Calculated properties

| compound | space group | case | theory | remark | ionization potential [eV] |
|---|---|---|---|---|---|
| bismuth oxysulfide (001) | Pnnm, No. 58 | 7.6 Å thick film | HSE06 | - | 5.44 |
| rubidium metavanadate (010) | Pbcm, No. 57 | 11.3 Å thick film | r2SCAN | - | 6.46 |
| magnesium hafnate (10-11) | R-3, No. 148 | 4.4 Å thick film | r2SCAN+D3(BJ) | - | 5.76 |
| Sr3Al2Ge4 | C2/m | (110) surface, 7.9 Å film | HSE12 | - | 3.09 |
| Rb2KOCl (100) | Cmcm, No. 63 | 4.1 Å thick film | r2SCAN | - | 1.84 |
| Na2AgCl3 (001) | Immm, No. 71 | 11.7 Å thick film | PBEsol | - | 4.86 |
| LiAuH2 (11-20) | R-3m, No. 166 | 11.0 Å thick film | PBEsol | - | 4.57 |
| CsKC2 (010) | Pnma, No. 62 | 11.7 Å thick film | r2SCAN+SOC | - | 3.44 |
| Ge2ZrF8 | C2/m | sheet, 2 layers | HSE06 | - | 7.80 |
| Ag2Cu3F8 (110) | C2/m, No. 12 | 15.3 Å thick film | optPBE-vdW | doubtful: the cells may differ in a second way, such as a distortion that only some of them made, so their differences needn't come from the stated change | 6.55 |
| Zr3S2Se4 | - | neutral Zr vacancy (next to 4 S and 2 Se) in a sheet, 27-atom cell | LDA | doubtful | 6.35 |
| Tl2Cu2GeTe4 (110) | Fmm2, No. 42 | 12.4 Å thick film | HISS | - | 5.70 |
| Sn2Te5 (100) | C2/m, No. 12 | 17.5 Å thick film | optB86b-vdW | - | 4.78 |
| sodium carbide (010) | Immm, No. 71 | 10.8 Å thick film | HSE06 | - | 6.03 |
| CsAu2F7 (001) | C2/c, No. 15 | 9.4 Å thick film | r2SCAN+D3(BJ)-ATM | - | 8.14 |
| In5N3P2 (11-20) | R3m, No. 160 | 3.7 Å thick film | r2SCAN+D3(BJ)-ATM | - | 5.49 |